Calculations on the first transition state in the aqueous cleavage of the Mo-O bond of MoO2(OH)-OMoO2OH (a cluster model of MoO3) by HF (6 further explicit waters, etchant at 1 mol/L, a path on which the metal first binds the new group; at this point: Mo-F forms and H transfer) with B3LYP-D4/C-PCM yield a Mo(central)–O(leaving) bond length of 1.865 angstrom, an imag. freq. (abs. value) of 69 cm⁻¹, a Mo-F distance (forming bond) of 2.675 angstrom and an angle of the bond being formed to the leaving-group bond of 73 °.
With ωB97X-D3(BJ), we obtain for the transition state of the gas-phase ligand exchange MoO2(acac)2 + SiH3N(CH3)2 → MoO2(N(CH3)2)(acac) + SiH3OC(CH3)(CHC(CH3)(O)) (singlet path, step 2 of 2; acac: acetylacetonate) a length of the Mo–O bond that is cleaved in the reaction of 2.55 angstrom, a Mayer bond index of the Mo-O bond that the reaction cleaves of 0.17, a length of the Si–N bond that is cleaved in the reaction of 2.85 angstrom, a Mayer bond index of the Si-N bond that the reaction cleaves of 0.08, a r_Mo–N (bond formed during the reaction) of 1.98 angstrom and a MBO(Mo–N) for the bond formed during the reaction of 0.90.
With B3LYP-D4/C-PCM, we obtain for the first intermediate in the cleavage of the Mo–O bond of the MoO3 cluster model MoO2(OH)-OMoO2OH by H3PO4 in aqueous solution (4 further explicit waters, etchant at 1 mol/L, a path on which the metal first binds the new group; at this point: with the bond whole and a new group other than water on the metal) a Mo(central)–O(leaving) bond length of 1.943 angstrom.
Calculations on the gas-phase protolysis MoF5 + HCOOH → Mo(HCOO)F4 + HF with ωB97X-D3(BJ) yield a Mo-O distance (new bond, first product) of 2.10 angstrom, a MBO of the newly formed Mo–O bond in product 1 of 1.22, a Hirshfeld stockholder charge on the first product's molybdenum atom of 1.00 e, a length of the new hydrogen–fluorine bond in the second reaction product of 0.93 angstrom and a Mayer bond order between the newly bonded H and F atoms in the second product of 0.97.